DFT results

amorphous SiO$_{2}$ surface carrying 4.1 × 10¹⁴ OH/cm², band of the bend of OH bonded to Si (mixed with the Si-O stretch of OH bonded to Si; one mode per cell) at the reacting site after the step O-H* + O-SiCl3* → (O)2SiCl2* + HCl (earlier: SiCl4 binds at O-H and loses Cl as HCl), in-plane cell area of 1.5 nm² | r2SCAN+rVV10 (remark: such values missed their lab check in r2SCAN+rVV10; one small patch, and a learned potential made the glass; the product may have lower forms) | harmonic wavenumber 927 cm^-1
(110)-oriented silicon with hydrogen surface termination outside the reaction site, band of the bend of SiH bonded to three Si (mixed with the bend of SiH bonded to Ge and two Si; one mode per cell) at the reacting site before the step SiH2Cl2(g) → SiHCl2* + H* (at two bonded surface atoms (bare Ge and bare Ge)), in-plane cell area of 1.3 nm² | PBEsol | harmonic wavenumber 601 cm^-1